Relaxed structures from a DFT study of the aqueous oxidation of the Si-Si bond of SiH2F-SiH3 (a cluster model of silicon) by H2SO5; 3 further explicit waters, its parts already together

They can include metastable forms and fragments. Learned potentials proposed many of the starting structures.

The reactants' complex (1 F, 13 H, 8 O, 1 S and 2 Si atoms, singlet), relaxed in B3LYP-D4 in a continuum of water:
25
pbc="F F F"
F -0.877 -1.722 -4.286
Si -0.437 -1.464 -2.717
Si -0.528 0.86 -2.359
O 1.807 -1.099 -0.015
O 0.374 -1.024 -0.063
S -0.314 -1.93 1.164
O -1.694 -1.522 0.978
O -0.014 -3.311 0.878
O 0.303 -1.434 2.393
O 0.253 1.206 2.616
O 2.113 1.485 0.821
O -2.07 1.294 1.589
H -1.421 -2.236 -1.927
H 0.916 -2.051 -2.611
H 0.776 1.377 -1.874
H -0.857 1.542 -3.64
H -1.583 1.192 -1.369
H 2.975 1.777 1.163
H -2.136 0.356 1.309
H 0.961 1.441 1.926
H 0.307 0.205 2.691
H 1.922 2.065 0.064
H 2.027 -0.184 0.31
H -0.683 1.373 2.193
H -2.121 1.806 0.765

The products' complex (1 F, 13 H, 8 O, 1 S and 2 Si atoms, singlet), relaxed in B3LYP-D4 in a continuum of water:
25
pbc="F F F"
F -3.319 -2.086 2.187
Si -2.695 -0.748 1.496
Si 0.269 -0.697 2.362
O -1.073 -1.007 1.409
O -1.999 1.78 0.319
S -0.964 1.946 -0.686
O -0.869 3.283 -1.246
O -1.018 0.918 -1.75
O 0.378 1.658 0.119
O 2.153 -1.451 -1.42
O -0.331 -1.497 -1.234
O 2.5 1.271 -1.419
H -3.035 0.344 2.417
H -3.269 -0.716 0.147
H 0.338 -1.741 3.411
H 1.457 -0.775 1.493
H 0.131 0.632 2.994
H -0.626 -0.547 -1.483
H 1.172 1.567 -0.491
H 2.378 -0.489 -1.471
H 2.471 -1.845 -2.248
H 0.729 -1.516 -1.319
H -0.559 -1.58 -0.277
H 3.315 1.609 -1.012
H 2.464 1.685 -2.298

An intermediate (1 F, 13 H, 8 O, 1 S and 2 Si atoms, singlet), relaxed in B3LYP-D4 in a continuum of water:
25
pbc="F F F"
F -3.104 2.356 -1.252
Si -2.172 1.259 -0.281
Si -0.229 2.576 -0.561
O -1.009 0.079 0.774
O -1.77 -1.057 1.281
S -1.085 -2.482 0.827
O 0.162 -2.592 1.575
O -2.119 -3.411 1.209
O -0.86 -2.387 -0.619
O 2.707 -0.015 -0.197
O 1.172 -0.119 1.937
O 1 -1.102 -1.803
H -3.037 1.406 0.916
H -2.447 0.097 -1.158
H -0.573 4.019 -0.43
H 0.307 2.376 -1.938
H 0.884 2.295 0.385
H 1.084 -1.096 2.074
H 0.263 -1.585 -1.273
H 3.537 -0.521 -0.158
H 2.957 0.886 -0.469
H 1.849 -0.023 1.194
H 0.233 0.103 1.48
H 0.581 -0.406 -2.344
H 1.67 -0.655 -1.168
